Calculated properties

Task: estimate the optB88-vdW result for a neutral phosphorus-on-copper antisite defect (P_{Cu}) in Zr₄CuP (P4/mcc, tetragonal) (24-atom supercell, referenced to the pure elements) (remark: doubtful: it includes the strain energy of another functional's geometry).
Answer: formation energy -3.21 eV

Q: What does LDA give for a neutral interstitial hydrogen atom (Hᵢ) in Sc₄Sb₃Se (Cmmm, orthorhombic) (32-atom supercell, referenced to the pure elements) (remark: doubtful: it includes the strain energy of another functional's geometry)?
A: The formation energy is 0.25 eV.

Q: What does HSE give for a neutral vacant barium site (Va_{Ba}) (site 1 of 2) in Ba₃Ti₂MoO₉ (P3̄m1, trigonal) (30-atom supercell, referenced to the pure elements) (remark: doubtful: it includes the strain energy of another functional's geometry)?
A: The formation energy is 4.43 eV.

Task: estimate the r²SCAN result for a neutral Si vacancy in ScFeSi (P4/nmm) (24-atom cell, from the pure elements) (remark: doubtful).
Answer: formation energy 3.06 eV

Q: What does GGA-PBEsol give for a neutral palladium-on-tantalum antisite defect (Pd_{Ta}) in Ta₃Pd (Pm3̄n, cubic) (palladium-rich, 32 atoms/cell)?
A: The formation energy is -0.34 eV.

Q: What does HSE give for a neutral silicon-on-nickel antisite defect (Si_{Ni}) in La₂NiCuSi₄ (Amm2, orthorhombic) (32-atom supercell, referenced to the pure elements) (remark: doubtful: it includes the strain energy of another functional's geometry)?
A: The formation energy is 1.61 eV.

Task: estimate the r²SCAN result for a neutral palladium-on-gallium antisite defect (Pd_{Ga}) in PdGa₄Al (I4/mcm, tetragonal) (24-atom supercell, referenced to the pure elements).
Answer: formation energy -0.65 eV

Q: What does GGA-PBEsol give for a neutral vacant tungsten site (Va_{W}) in WMoSn (I4/mmm, tetragonal) (30-atom supercell, referenced to the pure elements)?
A: The formation energy is 3.73 eV.

Q: What does GGA-PBEsol give for a neutral vacant arsenic site (Va_{As}) (site 4 of 4) in RbCdGeAs₂ (P1̄, triclinic) (40-atom supercell, referenced to the pure elements)?
A: The formation energy is 1.41 eV.

Q: What does r2SCAN+D4 give for a neutral K interstitial in K2Na2SSe (P4mm) (24-atom cell, from the pure elements)?
A: The formation energy is 2.25 eV.

Q: What does r2SCAN+rVV10 give for a neutral vacant palladium site (Va_{Pd}) (6-fold site) in PdAgO₂ (P2/m, monoclinic) (24-atom supercell, referenced to the pure elements) (remark: doubtful: it includes the strain energy of another functional's geometry)?
A: The formation energy is 4.51 eV.

Task: estimate the PET-OMat-S (machine-learned potential) result for a neutral copper-on-platinum antisite defect (Cu_{Pt}) in HfPtPdCu (I4̄m2, tetragonal) (32-atom supercell, referenced to the pure elements).
Answer: formation energy 1.68 eV